Computed values

Task: estimate the r2SCAN result for As on Si's site next to C on O's site in alpha-quartz SiO2 (P3221) (net spin 0 μB at charge -1 and 1 μB at charge -2, in a metastable form at charge -1) (remark: it has rearranged away from the named sites; one charge is never the lowest (negative U); the pair isn't bound at some charges; such values missed their lab check).
Answer: E_rel (q = -1, from the q = -2 geometry) 2.02 eV, electron–phonon coupling strength (Huang–Rhys factor) in charge state -1, from the geometry of charge state -2 71, accepting-mode phonon energy ħΩ for charge state -1, along the -1/-2 configuration coordinate 25 meV, accepting-mode phonon energy ħΩ for charge state -2, along the -1/-2 configuration coordinate 27 meV and free-to-bound emission linewidth at 0 K (hole capture in charge state -2) 0.59 eV

Task: estimate the transition-state theory on r2SCAN+rVV10 result for the reaction Si-O + H2S → Si-SH + H-O of one molecule with one Si-O bond in OSG network (SiCOH) of composition Si22C22O33H66 with as many CH3 groups as silicon atoms (single site chosen for a low-energy transition state: bond length 1.64 Å, Si under attack with 3 O and 1 C neighbors, departing O with 2 Si neighbors and a bond angle of 127°) (remark: not checked against measurements; the glass is a bond-switching model; rough, as the saddle's unstable mode wasn't resolved; no tunnelling or back reaction).
Answer: log10(A/s⁻¹) at 900 °C (ZPE term included in A) 10.5